DFT results

the reaction of adsorbed cyclo[C(C)CHCHCHCH] with adsorbed O to adsorbed cyclo[C(C)CCHCHCH] and OH on Rh(211) was studied in non-spin-polarized r2SCAN+rVV10//rev-vdW-DF2 in VASP (remark: the same calculation in rev-vdW-DF2 missed its lab check; these minima needn't be the lowest), where its forward barrier height from the neighboring reactant-side minimum to the saddle point equals 1.055 eV and its reverse activation barrier from the local minimum immediately after the transition state equals 0.535 eV.